1. Ge$_2$Mg$_6$Si [Immm, No. 71]: DFT (r2SCAN) distance to the next valence band 0.00 eV
2. Li$_4$Se$_3$Zn [Cc, No. 9]: DFT (r2SCAN) distance to the next valence band 0.09 eV
3. C16H15N2O3P [P-1]: r2SCAN+rVV10 distance to the next valence band 0.00 eV
4. O$_4$Sc$_2$Sr [C2/c, No. 15]: DFT (r2SCAN) distance to the next valence band 0.00 eV
5. KMgInP2 [C2/m]: r2SCAN+rVV10 distance to the next valence band 0.00 eV
6. O$_2$RbSc [R$\bar{3}$m, No. 166]: DFT (r2SCAN) distance to the next valence band 0.00 eV
7. C18S2F10 [P-1]: r2SCAN+rVV10 distance to the next valence band 0.01 eV
8. K2Mg3SiP4 [C222]: DFT (r2SCAN) distance to the next valence band 0.21 eV
9. Cu$_2$RbSc$_3$Te$_6$ [C2/m, No. 12]: r2SCAN+rVV10 distance to the next valence band 0.45 eV
10. BrCl$_2$ILi$_4$ [Pmn2$_1$, No. 31]: r2SCAN+rVV10 distance to the next valence band 0.00 eV
11. B$_3$BaCsO$_6$ [P321, No. 150]: DFT (r2SCAN) distance to the next valence band 0.03 eV
12. C$_{20}$H$_{14}$BN [P2$_1$, No. 4]: r2SCAN+rVV10 distance to the next valence band 0.04 eV
13. Br$_6$Cs$_2$NaTl [Fm$\bar{3}$m, No. 225]: r2SCAN+rVV10 distance to the next valence band 0.00 eV
14. La$_2$Mg$_3$P$_6$Si [Pnma, No. 62]: DFT (r2SCAN) distance to the next valence band 0.00 eV
15. CdGeHgSe$_4$ [I$\bar{4}$, No. 82]: r2SCAN+rVV10 distance to the next valence band 0.00 eV
16. BiI$_6$KSn [P312, No. 149]: r2SCAN+rVV10 distance to the next valence band 0.71 eV